First-principles data

According to HSE06, ZnMn5Cl12 (C2/m) has a largest magnitude of the magnetisation integrated over one Mn-centred atomic sphere of 4.51 μ_B. At the HSE06 level, Fe2 O4 Yb1 (#12) shows a largest magnitude of the magnetisation integrated over one Fe-centred atomic sphere of 3.67 μ_B, a largest magnitude of the magnetisation integrated over one Yb-centred atomic sphere of 0.98 μ_B and a largest magnitude of the magnetisation integrated over one O-centred atomic sphere of 0.18 μ_B. According to HSE06, BiMg2MnO6 (Cmcm) has a largest magnitude of the magnetisation integrated over one Mn-centred atomic sphere of 1.50 μ_B. According to HSE06, Ca2CuWO6 (P21/c) has a largest magnitude of the magnetisation integrated over one Cu-centred atomic sphere of 0.77 μ_B. According to HSE06, Co1 Cu1 F6 Ga1 (#163) has a largest magnitude of the magnetisation integrated over one Co-centred atomic sphere of 2.66 μ_B. According to HSE06, O8 P2 Sn1 W1 (#12) has a largest magnitude of the magnetisation integrated over one W-centred atomic sphere of 0.90 μ_B. At the HSE06 level, Hf1 Mn1 O6 Sr2 (#87) shows a largest magnitude of the magnetisation integrated over one Mn-centred atomic sphere of 2.60 μ_B. According to HSE06, Sr6MgW4O18 (P1) has a largest magnitude of the magnetisation integrated over one W-centred atomic sphere of 0.35 μ_B. According to HSE06, Cu1 F6 Fe1 (#148) has a largest magnitude of the magnetisation integrated over one Fe-centred atomic sphere of 4.08 μ_B and a largest magnitude of the magnetisation integrated over one Cu-centred atomic sphere of 1.29 μ_B. At the HSE06 level, Br12 Cr3 Na1 Rb4 (#229) shows a largest magnitude of the magnetisation integrated over one Cr-centred atomic sphere of 3.37 μ_B. According to HSE06, Cr2 F11 K1 Sr2 (#139) has a largest magnitude of the magnetisation integrated over one Cr-centred atomic sphere of 2.39 μ_B. According to HSE06, Bi15 Ca1 O48 Ti12 (#1) has a largest magnitude of the magnetisation integrated over one O-centred atomic sphere of 0.19 μ_B and a largest magnitude of the magnetisation integrated over one Bi-centred atomic sphere of 0.10 μ_B. At the HSE06 level, Ni2IrSe4 (Imma) shows a largest magnitude of the magnetisation integrated over one Ni-centred atomic sphere of 1.27 μ_B and a largest magnitude of the magnetisation integrated over one Ir-centred atomic sphere of 0.15 μ_B. At the HSE06 level, Fe1 Gd1 O6 Po1 (#163) shows a largest magnitude of the magnetisation integrated over one Gd-centred atomic sphere of 6.90 μ_B and a largest magnitude of the magnetisation integrated over one Fe-centred atomic sphere of 4.06 μ_B. At the HSE06 level, Fe5O7 (Cm) shows a largest magnitude of the magnetisation integrated over one Fe-centred atomic sphere of 3.98 μ_B and a largest magnitude of the magnetisation integrated over one O-centred atomic sphere of 0.18 μ_B. At the HSE06 level, Sr3Mn2O5Cl2 (I4/mmm) shows a largest magnitude of the magnetisation integrated over one Mn-centred atomic sphere of 3.43 μ_B.